The (10-10) surface of LuIrAl [P-62m] (thickness t = 6.0 Å) was studied in DFT (r2SCAN), where its surface energy equals 1.7 J/m².